{"formula": "Cr₂₃C₆", "sg": "Fm3̄m", "xc": "r2SCANh", "spin moment of Cr [μB]": 3.46}